Calculated properties

| compound | space group | system | method | remark | result |
|---|---|---|---|---|---|
| Ir4SiGe | Pmn21 | - | r2SCAN+rVV10 | - | volume 13.7 Å³/atom |
| ScMgS2 | R-3m | - | r2SCAN | - | volume 17.7 Å³/atom |
| Al10N8AsP | C222 | - | r2SCAN | - | density of states within about 0.4 eV of the Fermi level 0.076 states/eV per atom |
| Rb2I3BrF2 | Pmm2 | - | optB88-vdW | doubtful: it includes the strain energy of another functional's geometry | energy relative to the I4mm order -8.524 meV/atom |
| Ir3Co | I4/mmm | - | HSE12s | - | net moment 0.73 μB/atom |
| GaPt3Y4 | Pmm2 | +2% equibiaxial strain in (001) | MN15-L | - | density of states within about 0.2 eV of the Fermi level 0.661 states/eV per atom |
| TiZnCu2Te4 | Aem2 | - | MACE-MPA-0 (machine-learned potential) | - | shear modulus (Hill average) 11.40 GPa; Young's modulus (Hill average) 31.34 GPa; Poisson's ratio (Hill average) 0.374; longitudinal speed of sound in a polycrystal 3.226 km/s; transverse speed of sound in a polycrystal 1.445 km/s; elastic Debye temperature 158.8 K |
| ordered GaP0.2As0.8 | R-3m | - | GFN1-xTB (tight binding) | - | volume 19.4 Å³/atom |
| AuYOS | Cmme | +1% equibiaxial strain in (001) | r2SCAN | doubtful | hole mass (harmonic mean over directions) 0.361 m_e |
| Au7Cu2In2 | Immm | - | r2SCAN | - | volume 17.9 Å³/atom |
| Cs2LiYI6 | Fm-3m | - | PET-OMAD-S (machine-learned potential) | - | volume 40.8 Å³/atom |
| Ga2Hf4GeC | P-3m1 | - | WC | doubtful: it includes the strain energy of another functional's geometry | energy of formation -0.54 eV/atom |
| Ru2TaZr | P4/mmm | uniaxial strain ∥ [100]: +2.4%, transverse dimensions constant | SCAN+rVV10 | - | computed band gap 0.00 eV |
| NiPtFe2N | P4/mmm | pressurized to 5 GPa | MACE-MPA-0 (machine-learned potential) | - | volume 10.9 Å³/atom |
| Ba2SiGeTe6 | P-1 | P-1 order with 0% unlike pairs | r2SCAN | - | energy of formation -0.86 eV/atom |
| LaNiSnSi | Cmcm | - | PBEsol+DMFT | - | computed band gap 0.00 eV |